RhCo3Pt, (11-20) film, about 8 Å thick, with Ni for the outermost Rh
functional: PBEsol
electron work function: 4.8 eV

(110)-oriented NbW2Mo4 surface (Fmmm, #69), 5.1 Å film
functional: r2SCAN+SOC
electron work function: 4.1 eV

(110)-oriented LaN2 surface (Fm-3m, #225), 8.1 Å film
functional: PBEsol
remark: doubtful: the cells may differ in a second way, such as a distortion that only some of them made, so their differences needn't come from the stated change
electron work function: 1.8 eV

(101)-oriented Nb4Ir5Zn surface (P4/mmm, #123), 8.5 Å film
functional: vdW-DF3-opt1
electron work function: 4.5 eV

(11-20)-oriented Ni3Fe surface (R-3m, #166), 3.7 Å film
functional: r2SCAN
electron work function: 4.2 eV

(100)-oriented LaPdAuGe2 surface (P4/nmm, #129), 8.8 Å film
functional: r2SCAN
electron work function: 4.1 eV

(100)-oriented MnPd4Cu4 surface (I4/mmm, #139), 7.9 Å film
functional: PBEsol
electron work function: 4.8 eV

(11-20)-oriented CrRh3 surface (P-6m2, #187), 6.6 Å film
functional: r2SCAN+rVV10
remark: doubtful
electron work function: 4.3 eV

ScHCl (R-3m, #166), sheet, 1 layer
functional: LDA
electron work function: 4.1 eV

Mg3Ga, (111) film, about 12 Å thick, with In for the outermost Ga
functional: SCAN+rVV10
electron work function: 3.9 eV

(010)-oriented Sc6Sb5Se surface (C2/m, #12), 18.3 Å film
functional: SOGGA
electron work function: 4.1 eV

Y2PtAs2, (11-20) film, about 8 Å thick (on the ordered crystal's own axes), with Ag for the outermost Pt
functional: r2SCAN
electron work function: 3.6 eV